First-principles data

Within HSE06, Mg2W3O8 [P63mc] (remark: doubtful: the cells may differ in a second way, such as a distortion that only some of them made, so their differences needn't come from the stated change) is found to have a mean atomic volume of 11.5 Å^3/atom.